First-principles data

When an atomically thin sheet of GeSb₂STe₃ (parallel-stacked bilayer, Te on top of Sb) is calculated with LDA (remark: doubtful: the k-mesh, or the interpolation on it, may be too coarse), the work function is 4.44 eV.

When an atomically thin sheet of zinc thioaluminate (bilayer, 180° twist, S on top of Al) is calculated with LDA (remark: doubtful), the work function is 3.44 eV.

We ran optB88-vdW on an atomically thin sheet of Pt₃Se₄Te₂ (remark: doubtful) and found that its work function is 5.45 eV.

We ran PBE on an atomically thin sheet of NbOS (bilayer, 0° twist, O at the hollow site) (remark: doubtful) and found that its work function is 6.02 eV.

When a sheet of ZnIn2S4 (two layers, parallel, S over a deeper S) is calculated with LDA (remark: doubtful), the work function is 7.13 eV.

We ran LDA on an atomically thin sheet of tantalum disulfide (180°-twisted bilayer with S in the hollow position) and found that its work function is 6.21 eV.

When a sheet of AuInSe2 (two layers, turned 180°, Au over In) is calculated with PBE+D3(BJ) (remark: doubtful), the work function is 4.35 eV.

When an atomically thin sheet of PbGeSe₂Te (parallel-stacked bilayer, Se on top of Te) is calculated with LDA (remark: doubtful), the work function is 5.95 eV.